DFT results

| compound | symmetry | system | method | remark | result |
|---|---|---|---|---|---|
| WRu2Al | P4/mmm | - | GGA-PBEsol | - | θ_D from elastic constants 450.4 K |
| In2Ga4As5Sb | C2 | neutral As vacancy (site 2 of 3), 24-atom cell, from the pure elements | r²SCAN | - | E_form 2.91 eV |
| Ti3Zn2Ga | P4/mmm | (110) surface, 5.9 Å film | GGA-PBEsol | - | work function 3.95 eV |
| CsRhSe2 | P-3m1 | - | r²SCAN | - | theoretical minimum direct band gap 1.347 eV |
| MgYCu | C2/m | Cd_Mg center, site fraction 1/12 | GGA-PBEsol | - | DOS within ~0.4 eV of E_F 0.722 states/eV per atom |
| Bi2Te3-type In2Te3 | R-3m | Ti substituting for In, 1 in 14 | PET-OMAD-S (machine-learned potential) | doubtful: it includes the strain energy of another functional's geometry | substitutional energy -0.95 eV |
| Hg2Zn2Se3Te | P-4m2 | neutral Zn_Se center (next to 4 Zn), calculated in a cell of 32 atoms | GGA-PBEsol | doubtful: the moment doesn't fit the electron count, so bands are partly filled on this k-mesh | total spin magnetic moment of the cell 0.867 μB; largest local magnetic moment (spin contribution) 0.099 μB |
| Ag2Zn2InGa | Pm | - | GGA-PBEsol | - | theoretical density 8.536 g/cm3; ⟨d_NN⟩ 2.727 Å; mean nearest-neighbour (NN) distance of gallium for a coordination number of 12 2.911 Å; mean nearest-neighbour (NN) distance of indium for a coordination number of 12 2.956 Å |
| BaSn2Ge2 | I4/mmm | Cs_Ba center, site fraction 1/5 | HSE03 | - | DOS within ~0.4 eV of E_F 0.341 states/eV per atom |
| CaRu2As2 | I4/mmm | (100) surface, 4.2 Å film | WC | - | work function 4.30 eV |
| MgYPd | Pnma | - | BEEF-vdW | doubtful: it includes the strain energy of another functional's geometry | E_form -0.66 eV atom⁻¹ |
| Sr8Sb5Te | I-4 | neutral Vac_Sb center (site 2 of 2), calculated in a cell of 28 atoms | HSE | - | DOS within ~0.4 eV of E_F 0.101 states/eV per atom |